Simulation summary

- non-crystalline InGaZnO$_{4}$, Zn atom (bonded to 4 O; 3.85 Å from the defect) at interstitial H (charge +1; as a hydroxyl; nearest metals Zn at 2.3 Å, Ga at 2.5 Å, Zn at 2.6 Å, Ga at 2.7 Å and Zn at 3.4 Å): r2SCAN (remark: such values missed their lab check; a learned potential made the glass) C_Q(⁶⁷Zn) 17.1 MHz, quadrupole asymmetry parameter η 0.22
- densified amorphous SiO$_{2}$ network, reaction Si-O + H2O → Si-OH + H-O of one molecule with one Si-O bond, one site picked for a low TS, d(Si–O) = 1.62 Å, CN(attacked Si) = 4 O, CN(leaving O) = 2 Si, θ(Si–O–Si) = 138°, pre-reactive complex: r²SCAN+rVV10 (remark: the glass is a bond-switching model) net Bader charge of the silicon atom under attack 3.28 e, Bader charge q(O) of the leaving atom -1.61 e, Bader charge on the O atom of the molecule -1.40 e, Bader charge on the transferred H atom 0.68 e